Computed values

With r²SCAN, we obtain for Ca3GaAs3 (space group Pnma) an electrons per atom (filled shells, Ga 4s) of 1.1, a band centre from the valence band top (filled shells, Ga 4s) of -7.29 eV, an electrons per atom (filled shells, Ga 4p) of 2.1, an electrons per atom (filled shells, As 4s) of 1.7, a band centre from the valence band top (filled shells, As 4s) of -10.24 eV and an electrons per atom (filled shells, As 4p) of 4.5. With r²SCAN, we obtain for ZrNb2W (space group P4/mmm) a volume of 19 Å³ per atom. With r²SCAN+rVV10, we obtain for C18H17N3O2 (space group No. 2) an energy above hull of 288 meV/atom, a cohesive energy of 4.98 eV/atom and a density of 1.36 g/cm³. Calculations on Cs2Na2B10O17 (space group No. 15) with r²SCAN yield an electron mass (at 14° from the normal to the ab plane) of 0.59 m_e, an electron mass (along b) of 0.65 m_e and an electron mass (at 14° from a) of 0.67 m_e. Calculations on the Ti-V-Re compound TiV2Re3 (space group No. 123) with r²SCAN yield a quadrupole coupling size (V) of 0.535 MHz and a highest NQR line (V) of 0.115 MHz. With r²SCAN, we obtain for Pa2NHSe2 (space group Ibam) a states at the Fermi level per eV per atom of its element (Pa 6d) of 0.13, a states at the Fermi level per eV per atom of its element (Pa 5f) of 0.70, a states at the Fermi level per eV per atom of its element (N 2p) of 0.007, a states at the Fermi level per eV per atom of its element (H 1s) of 0.007 and a states at the Fermi level per eV per atom of its element (Se 4p) of 0.021. With r²SCAN, we obtain for Cu2Al2Se3S (space group No. 5) a quadrupole coupling size (Al) of 1.02 MHz, a highest NQR line (Al) of 0.303 MHz, a field gradient Vzz (S) of -4.05 ×10²¹ V/m², a field gradient's asymmetry (S) of 0.91, a quadrupole coupling size (S) of 6.80 MHz and a highest NQR line (S) of 3.83 MHz. Calculations on copper magnesium zinc oxide (CuMg14ZnO16) (space group No. 123) with r²SCAN yield a nearest neighbours (Mg–O) of 2.08 Å, a nearest neighbours (Cu–O) of 2.10 Å and a nearest neighbours (Zn–O) of 2.10 Å. Calculations on cesium strontium mercury chloride (Cs2SrHgCl6) (space group No. 225) with HSE yield a theoretical band gap of 4.2 eV. Experiment gives Fe2(SO4)3 (phase not stated) a Curie-Weiss temperature of -73 K (magnetic susceptibility). Calculations on Fe2(SO4)3 (iron(III) sulphate) (space group No. 148) with r²SCAN+U yield a mean field temperature of 56 K and a Curie Weiss temperature of -85 K. With r²SCAN, we obtain for Hf2Zr2C3 (space group C2/m) a plasma frequency of 3.80 eV, a rms Fermi velocity of 5.21 ×10⁵ m/s, a resistivity times mean free path of 18.3 ×10⁻¹⁶ Ω m², a lowest plasma frequency of 2.52 eV, a highest plasma frequency of 4.79 eV and a resistivity times mean free path along best axis of 12.1 ×10⁻¹⁶ Ω m². Calculations on CsTi3Si2O(PO4)6 (space group No. 15) with r²SCAN+U yield a magnetic moment of 0.0 μB per atom.